Computed values

Q: What does r2SCAN give for TiWV2O8 (#3) (m/n superlattice, m = 1, n = 1)?
A: The mean nearest-neighbour (NN) distance of titanium for a coordination number of 6 is 1.985 Å and the mean nearest-neighbour (NN) distance of tungsten for a coordination number of 6 is 1.937 Å.